rubidium thallium bromide (RbTl$_{3}$Br$_{8}$) in No. 12 / DFT-HSE06 / calculated bandgap: 2.7 eV
Mo-Mn-Ir compound MoMnIr$_{6}$ in No. 123 / DFT-r2SCAN / DOS(E$_{F}$): 0.60 per eV per atom
zinc tin antimonide (ZnSnSb$_{2}$) in No. 122 / r²SCAN+rVV10 / average Bader charge of Zn: 0.32 e / average Bader charge of Sn: 0.36 e / average Bader charge of Sb: -0.34 e
lithium strontium molybdenum fluoride (LiSrMoF$_{6}$) in No. 149 / r²SCAN with spin–orbit coupling / net spin magnetization: 0.27 T
uranium titanium germanide (U$_{3}$TiGe$_{5}$) in No. 193 / DFT-r2SCAN / 6d-projected local density of states at the Fermi level per eV per uranium atom: 0.23 / 5f-projected local density of states at the Fermi level per eV per uranium atom: 1.74 / 3d-projected local density of states at the Fermi level per eV per titanium atom: 0.73 / 4s-projected local density of states at the Fermi level per eV per germanium atom: 0.012 / 4p-projected local density of states at the Fermi level per eV per germanium atom: 0.21
rubidium lead zinc oxide (Rb$_{2}$PbZnO$_{4}$) in No. 82 / DFT-r2SCAN / energy separation ΔE to the next valence band: 0.43 eV
Cr3Rh4Ir in I4/mmm / DFT-r2SCAN / DOS(E$_{F}$): 0.78 per eV per atom
Rh-Pt compound Rh$_{2}$Pt in No. 71 / DFT-r2SCAN / plasma energy: 8.55 eV / rms Fermi velocity ⟨v_F²⟩^(1/2): 5.13 ×10⁵ m/s / ρ$_{0λ}$ product: 3.68 ×10⁻¹⁶ Ω m² / minimum unscreened plasma frequency: 8.34 eV / highest plasma frequency ω$_{p}$ in any direction: 8.77 eV / product of bulk resistivity and mean free path (ρ$_{0λ}$) along the optimal axis: 3.45 ×10⁻¹⁶ Ω m²